Q: What does r²SCAN+rVV10 give for GaSn4Te5 (Immm)?
A: The density of states at the Fermi level with spin-orbit coupling is 0.35 per eV per atom.

Q: What does r²SCAN give for CoRhTe$_4$ (No. 14)?
A: The density of states at the Fermi level with spin-orbit coupling is 0.19 per eV per atom.

Q: What does r²SCAN give for Pt4InSn12 (Im-3)?
A: The density of states at the Fermi level with spin-orbit coupling is 0.39 per eV per atom.

Task: estimate the r²SCAN result for SrAu5Sb2 (Immm).
Answer: density of states at the Fermi level with spin-orbit coupling 0.32 per eV per atom

Task: estimate the r²SCAN result for Ta$_5$Cr$_4$Rh (No. 123).
Answer: density of states at the Fermi level with spin-orbit coupling 0.59 per eV per atom and spin-orbit-corrected cohesive energy E$_{coh}$ 5.75 eV/atom

Task: estimate the r²SCAN+rVV10 result for La3BiS2 (P-3m1).
Answer: density of states at the Fermi level with spin-orbit coupling 0.44 per eV per atom

Q: What does r²SCAN give for Sc$_4$CuAu$_2$Ga (No. 166)?
A: The density of states at the Fermi level with spin-orbit coupling is 0.61 per eV per atom.

Task: estimate the r²SCAN result for ScTiAu$_4$ (No. 123).
Answer: density of states at the Fermi level with spin-orbit coupling 0.39 per eV per atom

Task: estimate the r²SCAN result for FePd$_{14}$Pt (No. 38).
Answer: density of states at the Fermi level with spin-orbit coupling 1.12 per eV per atom

Task: estimate the r²SCAN result for V$_3$FeIr$_6$ (No. 11).
Answer: density of states at the Fermi level with spin-orbit coupling 0.59 per eV per atom and spin-orbit-corrected cohesive energy E$_{coh}$ 6.15 eV/atom

Q: What does r²SCAN give for Nb14WMn (P4/mmm)?
A: The density of states at the Fermi level with spin-orbit coupling is 1.05 per eV per atom and the spin-orbit-corrected cohesive energy E$_{coh}$ is 6.23 eV/atom.

Q: What does r²SCAN give for Sr$_2$AgAu$_6$Ga (No. 12)?
A: The density of states at the Fermi level with spin-orbit coupling is 0.32 per eV per atom.

Task: estimate the r²SCAN result for La$_5$Sn$_3$P (No. 193).
Answer: density of states at the Fermi level with spin-orbit coupling 0.14 per eV per atom

Task: estimate the r²SCAN result for Sr$_3$Pd$_2$Sn$_9$ (No. 71).
Answer: density of states at the Fermi level with spin-orbit coupling 0.42 per eV per atom

Task: estimate the r²SCAN result for MnAu8Zn5 (I-4).
Answer: density of states at the Fermi level with spin-orbit coupling 0.29 per eV per atom

Task: estimate the r²SCAN result for Ca2RhPtP2 (Pmc21).
Answer: density of states at the Fermi level with spin-orbit coupling 0.56 per eV per atom and spin-orbit-corrected cohesive energy E$_{coh}$ 4.74 eV/atom

Task: estimate the r²SCAN result for Sr$_2$Ir$_4$Ge$_3$Sb (No. 115).
Answer: density of states at the Fermi level with spin-orbit coupling 0.43 per eV per atom

Task: estimate the r²SCAN result for Ta$_2$WMn (No. 51).
Answer: density of states at the Fermi level with spin-orbit coupling 0.50 per eV per atom and spin-orbit-corrected cohesive energy E$_{coh}$ 6.53 eV/atom

Q: What does r²SCAN give for TaWIr$_2$ (No. 47)?
A: The density of states at the Fermi level with spin-orbit coupling is 0.62 per eV per atom and the spin-orbit-corrected cohesive energy E$_{coh}$ is 7.44 eV/atom.

Task: estimate the r²SCAN result for Hf6Fe5Zn (Immm).
Answer: density of states at the Fermi level with spin-orbit coupling 0.49 per eV per atom and spin-orbit-corrected cohesive energy E$_{coh}$ 5.19 eV/atom

Q: What does r²SCAN+rVV10 give for MnSnSe4 (P2/m)?
A: The density of states at the Fermi level with spin-orbit coupling is 0.12 per eV per atom.

Q: What does r²SCAN+rVV10 give for Ag$_2$BiGeTe$_4$ (No. 121)?
A: The density of states at the Fermi level with spin-orbit coupling is 0.29 per eV per atom.

Q: What does r²SCAN+rVV10 give for PbAcO (No. 129)?
A: The density of states at the Fermi level with spin-orbit coupling is 0.26 per eV per atom.

Task: estimate the r²SCAN result for U$_2$Nb$_3$Ge$_4$ (No. 62).
Answer: density of states at the Fermi level with spin-orbit coupling 0.67 per eV per atom

Q: What does r²SCAN+rVV10 give for Ni$_2$VTeSe$_2$ (No. 11)?
A: The density of states at the Fermi level with spin-orbit coupling is 0.47 per eV per atom.

Q: What does r²SCAN+rVV10 give for AuPd2Te6 (P-31m)?
A: The density of states at the Fermi level with spin-orbit coupling is 0.58 per eV per atom.

Q: What does r²SCAN give for PdPt$_4$Sb$_2$ (No. 123)?
A: The density of states at the Fermi level with spin-orbit coupling is 0.47 per eV per atom.

Task: estimate the r²SCAN result for Y$_2$Pt$_4$ZnSi$_3$ (No. 115).
Answer: density of states at the Fermi level with spin-orbit coupling 0.45 per eV per atom and spin-orbit-corrected cohesive energy E$_{coh}$ 5.52 eV/atom

Q: What does r²SCAN+rVV10 give for Y$_2$SnBi (No. 63)?
A: The density of states at the Fermi level with spin-orbit coupling is 0.33 per eV per atom.

Task: estimate the r²SCAN result for HfAlSi (No. 63).
Answer: density of states at the Fermi level with spin-orbit coupling 0.41 per eV per atom and spin-orbit-corrected cohesive energy E$_{coh}$ 5.24 eV/atom

Q: What does r²SCAN give for CaPt$_3$P (No. 99)?
A: The density of states at the Fermi level with spin-orbit coupling is 0.50 per eV per atom and the spin-orbit-corrected cohesive energy E$_{coh}$ is 5.11 eV/atom.

Q: What does r²SCAN give for Zr$_{10}$GeBi$_6$ (No. 162)?
A: The density of states at the Fermi level with spin-orbit coupling is 0.49 per eV per atom.